Simulation summary

Crystal	Case	Theory	Remark	Smallest of the three pseudocubic lattice parameters [Å]	Second-longest pseudocubic lattice parameter [Å]	Longest pseudocubic lattice parameter [Å]
HfO2 in the centrosymmetric, antipolar orthorhombic Pbca structure	fully relaxed cell	r²SCAN+rVV10	-	4.991	5.048	5.219
monoclinic P21/c ZrO2 with uncompensated V_O on 3.12% of the O sites	coherent with the polar phase's (001) plane at 0% biaxial strain, in its own energetically preferred orientation, Zr32O62 simulation cell	GGA-PBEsol	not checked against measurements	5.052	5.254	5.270
t-Hf0.5Zr0.5O2:Sc (P42/nmc) with 6.25% Sc on the cation sublattice and 1.56% charge-compensating V_O on the O sublattice	epitaxially strained to the (111) plane of the polar phase at +1% biaxial strain, in its own lowest-energy orientation, single Hf15Zr15Sc2O63 SQS	r²SCAN	not checked against measurements	5.091	5.100	5.214
tetragonal (P42/nmc) Hf0.5Zr0.5O2 doped with 9.38 at.% Si (cation basis)	zero pressure, one Zr15Hf14Si3O64 SQS	r²SCAN+rVV10	not checked against measurements; the tetragonal cell is distorted, and is tetragonal only on average	5.028	5.029	5.237
tetragonal HfO2 in P42/nmc with Al at 6.25% and Ce at 3.12% of the cation sites and O vacancies at 1.56% of the O sites for charge neutrality	zero pressure, one Hf29Al2CeO63 SQS	GGA-PBEsol	not checked against measurements; the tetragonal cell is distorted, and is tetragonal only on average	5.052	5.072	5.178
polar orthorhombic (Pca21) Hf0.5Zr0.5O2 with Y on 6.25% of the cation sites and compensating vacancies on 1.56% of the O sites	clamped to the polar phase's (111) plane at +3% biaxial strain, in its own lowest orientation, one quasi-random Hf15Zr15Y2O63 cell	r²SCAN	not checked against measurements	5.139	5.148	5.341
P42/nmc-phase ZrO2 with 3.12% Sn cation substitution and uncompensated vacancies on 3.12% of the O sites	zero pressure, one Zr31SnO62 SQS	r²SCAN	not checked against measurements	5.096	5.097	5.229
Lu/Ta-codoped Hf0.5Zr0.5O2 in the antipolar Pbca phase, 12.5 cation% Lu and 12.5 cation% Ta	zero pressure, one Hf12Zr12Lu4Ta4O64 SQS	r²SCAN	not checked against measurements	5.027	5.087	5.245
antipolar o-HfO2 (Pbca) with 3.12% Sr cation substitution compensated by 1.56% vacancies on the O sublattice	epitaxially strained to the (111) plane of the polar phase at -1% biaxial strain, in its own lowest-energy orientation, single Hf31SrO63 SQS	r²SCAN	not checked against measurements	5.005	5.071	5.230
antipolar orthorhombic (Pbca) ZrO2 with B on 12.5% of the cation sites and compensating vacancies on 3.12% of the O sites	stress-free, one quasi-random Zr28B4O62 cell	LDA	not checked against measurements	4.991	5.060	5.170
antipolar o-ZrO2 (Pbca) with 6.25% Sc cation substitution compensated by 1.56% vacancies on the O sublattice	epitaxially strained to the (001) plane of the polar phase at -2% biaxial strain, in its own lowest-energy orientation, single Zr30Sc2O63 SQS	GGA-PBEsol	not checked against measurements	4.949	5.141	5.251
Si-doped monoclinic Hf0.5Zr0.5O2 (P21/c) with 6.25% of cation sites substituted	epitaxially strained to the (111) plane of the polar phase at +3% biaxial strain, in its own lowest-energy orientation, single Hf15Zr15Si2O64 SQS	LDA	not checked against measurements	4.929	5.118	5.241
tetragonal ZrO2:Al,Ta (P42/nmc, 6.25% Al and 6.25% Ta relative to all cations)	epitaxially strained to the (001) plane of the polar phase at +2% biaxial strain, in its own lowest-energy orientation, single Zr28Al2Ta2O64 SQS	r²SCAN	not checked against measurements; the tetragonal cell is distorted, and is tetragonal only on average	5.048	5.131	5.401
t-HfO2:Y (P42/nmc) with 6.25% Y on the cation sublattice and 1.56% charge-compensating V_O on the O sublattice	epitaxially strained to the (001) plane of the polar phase at -1% biaxial strain, in its own lowest-energy orientation, single Hf30Y2O63 SQS	GGA-PBEsol	not checked against measurements	4.983	5.085	5.189
t-HfO2:Al (P42/nmc) with 18.8% Al on the cation sublattice and 4.69% charge-compensating V_O on the O sublattice	zero pressure, one Hf26Al6O61 SQS	GGA-PBEsol	not checked against measurements; the tetragonal cell is distorted, and is tetragonal only on average	4.979	5.043	5.136
monoclinic P21/c ZrO2 with 6.25% Ge substitution on the cation sublattice and 1.56% uncompensated vacancies on the O sublattice	zero pressure, one Zr30Ge2O63 SQS	HSE	not checked against measurements	5.138	5.185	5.336